DFT results

Crystal	System	Method	Remark	log10 of the relative uptake rate on Mo(110) versus SiO2 at 150 °C	log10 of the relative uptake rate on Mo(110) versus SiO2 at 250 °C	log10 of the relative uptake rate on Mo(110) versus SiO2 at 350 °C
Mo(110) (clean) vs. a-SiO2 (4.1 OH nm⁻²)	initial uptake of triethylaluminium after the inhibitor aniline (100 Pa; a full layer wherever it stays), precursor partial pressure 10 Pa	transition-state theory on r2SCAN+rVV10 (no better than guessing on published processes)	this method missed its lab check on sticking probabilities; first steps on ideal surfaces, not a film's selectivity; one patch of a glass that a learned potential made; the slab has a lower form; this approach missed its lab check on selectivity	-6.4	-6.5	-6.5